[RPBE at r²SCAN's lattice] low quartz (SiO2), As-on-Si substitution neighboring a B-on-Si substitution, charge state 0, C1 symmetry (remark: the structure may be metastable in r2SCAN): mean distance from B to 3 O neighbours (for the defect's B) = 1.434 Å
[HSE06 at r²SCAN's lattice] B1 MgO, B-on-Mg substitution neighboring a Na-on-Mg substitution, charge state 0, Cs symmetry: mean distance from B to 3 O neighbours (for the defect's B) = 1.402 Å, mean distance from Na to 3 O neighbours (for the defect's Na) = 2.165 Å
[HSE06 at r²SCAN's lattice] baddeleyite-type HfO2, B-on-Hf substitution, charge state 0, C1 symmetry: mean distance from B to 3 O neighbours (for the defect's B) = 1.378 Å